[GGA-PBE] ordered Mg₀.₂₅Zn₀.₇₅O [P3m1, #156], Ag dopant on a Zn site (Ag(Zn)) (site 4 of 6), doped with 16.7% silver: net μ_spin per cell = 1 Bohr magnetons, max. atomic spin moment m_s = 0.570 Bohr magnetons
[rVV10] GeSc₂SeTe₃ [Imm2, #44], (010) surface plane, film 8.6 angstroms in thickness: ionization energy = 4.4 eV